Computed values

We ran HSE06 on BaSr2O3 in Immm, no. 71 (Immm order) and found that its volume is 18 Å³/atom. We ran r2SCAN on SnGeO4 in I-4, no. 82 and found that its median energy of the optical transitions is 9.568 eV. When NaVBr6 in F-43m, no. 216 is calculated with HSE06, the density is 3.424 g/cm³, the mean distance to the nearest neighbour is 2.566 Å, the lattice constant a is 10.24 Å and the mean distance from the Na site to its 12 nearest neighbours is 3.623 Å. We ran TM on CoFePdNi in P2/m, no. 10 (remark: doubtful: it includes the strain energy of another functional's geometry) and found that its formation energy is 0.0 eV/atom.